When SnGeS2 (P4/mmm) is calculated with rVV10, the B_0 is 58 GPa.

When germanium carbide (GeC) (P63/mmc) is calculated with GFN1-xTB (tight binding) (remark: doubtful: it relaxed to a cell whose proportions differ from the given one's by over 8%), the atomic volume is 19 Å3/atom.

When Ti4PtGa (I422) (+0.8% biaxial strain in the (110) plane) is calculated with MGGAC, the density of states N(E) averaged over approximately E_F ± 0.2 eV is 1.200 states/eV per atom.

Measurements on unstrained C (diamond) find a band gap of 5.5 eV (indirect, CVD diamond, EELS). When 3R graphite (carbon) (+2% uniaxial strain along [0001]) is calculated with SCC-DFTB+LJ (tight binding), the calculated E_gap is 0.0 eV.

When Fe5Pt4Pd (Pmmm) (at 8 GPa) is calculated with r2SCAN-L, the density of states N(E) averaged over approximately E_F ± 0.2 eV is 0.567 states/eV per atom, the spin polarization ratio near the Fermi energy is -42.33 % and the largest on-site spin moment is 2.911 μ_B.

We ran DFT (LDA) on LaMn2 (Fd-3m) (remark: not the ground state; doubtful) and found that its ΔE_f is 0.3 eV per atom.

We ran PBEsol+SOC on Ag2AlGaSe4 (I-4) and found that its harmonic average of the effective mass of holes over crystal directions is 0.289 mₑ.

When SnCdSSe (P2/m) (-2.4% biaxial strain in the (001) plane) is calculated with DFT (r2SCAN), the maximum first-shell Cd–neighbour separation r_max is 2.837 Å and the (001) out-of-plane strain is 2.435 %.